{"compound": "tetragonal YSc4N5", "space_group": "I4/m, No. 87", "system": "neutral Y monovacancy, 40-atom simulation cell", "method": "PBEsol", "average nearest-neighbor outward relaxation at the defect site [angstrom]": 0.091, "maximum atomic displacement in the host lattice [angstrom]": 0.110}